When AgIn3P2Se2 (space group P-4m2) is calculated with r²SCAN+rVV10 shifted to the HSE06 gap, the ordinary refractive index at 589 nm is 3.07 and the c-axis refractive index at 589 nm is 3.19.

We ran r²SCAN shifted to the HSE06 gap on Mg2CdZnO4 (space group I-42m) and found that its ordinary refractive index at 589 nm is 1.90 and its c-axis refractive index at 589 nm is 1.89.

When trigonal Mo₂Se₂Te₄W (space group P3m1) is calculated with r²SCAN+rVV10 shifted to the HSE06 gap, the ordinary refractive index at 589 nm is 5.39 and the c-axis refractive index at 589 nm is 3.85.

When monoclinic AgBi₂FSe₃ (space group P2₁/m) is calculated with r²SCAN shifted to the HSE06 gap, the real part of the refractive index for E ∥ b at 589 nm is 4.30, the index of refraction at 589 nm along a principal axis tilted 47° from a is 4.32 and the principal refractive index at 589 nm (axis inclined 32° to c) is 5.65.

When monoclinic C₄H₁₀BrNO (space group P2₁/c) is calculated with r²SCAN+rVV10 shifted to the HSE06 gap, the principal refractive index at 589 nm (axis inclined 7° to c) is 1.65, the real part of the refractive index for E ∥ b at 589 nm is 1.66 and the refractive index at 589 nm for light polarized almost perpendicular to the bc plane is 1.68.

When monoclinic C₁₄H₁₂N₂O₄S (space group P2₁) is calculated with r²SCAN+rVV10 shifted to the HSE06 gap, the index of refraction at 589 nm along a principal axis tilted 6° from a is 1.58, the real part of the refractive index for E ∥ b at 589 nm is 1.93 and the RI at 589 nm (close to the ab-plane normal) is 1.99.

When RbKNpF6 (space group P-31c) is calculated with r²SCAN shifted to the HSE06 gap, the ordinary refractive index at 589 nm is 1.42 and the c-axis refractive index at 589 nm is 1.40.

When rhombohedral AuF₆Rh (space group R3̄) is calculated with r²SCAN shifted to the HSE06 gap, the ordinary refractive index at 589 nm is 1.36 and the c-axis refractive index at 589 nm is 1.05.

We ran r²SCAN shifted to the HSE06 gap on monoclinic Rb₂H₂P₂O₆·2H₂O (space group P2₁/c) and found that its principal refractive index at 589 nm (axis inclined 32° to c) is 1.54, its real part of the refractive index for E ∥ b at 589 nm is 1.56 and its index of refraction at 589 nm along a principal axis tilted 41° from a is 1.56.

When trigonal O₈PbV₂Zr (space group P3̄m1) is calculated with r²SCAN shifted to the HSE06 gap, the ordinary refractive index at 589 nm is 2.07 and the c-axis refractive index at 589 nm is 2.16.

When trigonal AlO₆PaPd (space group P312) is calculated with r²SCAN shifted to the HSE06 gap, the ordinary refractive index at 589 nm is 2.48 and the c-axis refractive index at 589 nm is 2.42.

We ran r²SCAN+U shifted to the HSE06 gap on orthorhombic Bi₁₂FeO₂₀ (space group I222) and found that its real part of the refractive index for E ∥ a at 589 nm is 2.45, its real part of the refractive index for E ∥ b at 589 nm is 2.43 and its c-axis refractive index at 589 nm is 2.33.